Simulation summary

| Formula | Symmetry | System | Method | Remark | Result |
|---|---|---|---|---|---|
| LaAuPb | P6₃mc, #186 | - | HSE | without LO-TO splitting | highest optical phonon frequency at Γ 141 cm^-1 |
| RuN₂ | Pnnm, #58 | at 6 GPa | HSE | - | atomic volume 8.6 Å3/atom |